[transition-state theory on rev-vdW-DF2//r2SCAN+rVV10] amorphous TiO2 with 4.1 OH per nm², dimethylbis(methylcyclopentadienyl)hafnium adsorbed, 1.46 nm² cell (remark: not checked against measurements; one patch of a glass that a learned potential made): activation energy for molecular desorption from the Arrhenius equation at 250 °C = 0.93 eV, log10 of the rate constant for non-dissociative desorption in s⁻¹ at 150 °C = 7.1, log10 of the rate constant for non-dissociative desorption in s⁻¹ at 250 °C = 9.3, log10 of the rate constant for non-dissociative desorption in s⁻¹ at 350 °C = 10.7, log10 of the rate constant for non-dissociative desorption in s⁻¹ at 450 °C = 11.7
[transition-state theory on HSE06-D3(BJ)//r2SCAN+rVV10] non-crystalline Al2O3 with 7.2 surface OH groups per square nanometer, Mo(CO)6 adsorbed on a full inhibitor layer of acetic acid (bound by AcOH + OH* → C2H3O2* + H2O; 5.4 per nm²), less one molecule per cell,, 1.11 nm² cell (remark: not checked against measurements; one patch of a glass that a learned potential made; the reference layer relaxed to a lower form; the slab has a lower form; with estimated vibrations): activation energy for molecular desorption from the Arrhenius equation at 250 °C = 0.63 eV, log10 of the rate constant for non-dissociative desorption in s⁻¹ at 150 °C = 8.9, log10 of the rate constant for non-dissociative desorption in s⁻¹ at 250 °C = 10.4, log10 of the rate constant for non-dissociative desorption in s⁻¹ at 350 °C = 11.3
[transition-state theory on optB88-vdW//r2SCAN+rVV10] bare TiSi2(001) in the C54 phase, MoCl5 adsorbed on a full inhibitor layer of aniline (bound by aniline → C6H6N* + H*; 4.5 per nm²), less one molecule per cell,, 1.57 nm² cell (remark: not checked against measurements; the slab has a lower form; with estimated vibrations): activation energy for molecular desorption from the Arrhenius equation at 400 °C = 2.14 eV, log10 of the rate constant for non-dissociative desorption in s⁻¹ at 250 °C = -1.3, log10 of the rate constant for non-dissociative desorption in s⁻¹ at 400 °C = 3.3, log10 of the rate constant for non-dissociative desorption in s⁻¹ at 550 °C = 6.2
[transition-state theory on optB88-vdW//r2SCAN+rVV10] non-crystalline HfO2 with 6.7 surface OH groups per square nanometer, methoxo(methyl)bis(methylcyclopentadienyl)hafnium adsorbed on a full inhibitor layer of acetylacetone (enol) (bound by Hacac + OH* → C5H7O2* + H2O; 3.3 per nm²), 1.19 nm² cell (remark: not checked against measurements; one patch of a glass that a learned potential made; with estimated vibrations): activation energy for molecular desorption from the Arrhenius equation at 250 °C = 0.89 eV, log10 of the rate constant for non-dissociative desorption in s⁻¹ at 150 °C = 8.1, log10 of the rate constant for non-dissociative desorption in s⁻¹ at 250 °C = 10.1, log10 of the rate constant for non-dissociative desorption in s⁻¹ at 350 °C = 11.5